MgZrRuRh in P4mm, No. 99
functional: DFT (r2SCAN)
a: 3.214 Å
c: 6.266 Å

Ti₃Sb in Pm3̄n, No. 223, Ga at the Sb position, 12.5% Ga
functional: DFT (r2SCAN)
a: 5.190 Å
mean dopant-site bond length (CN = 12): 2.846 Å
ΔV_atom/V_atom: -0.973 %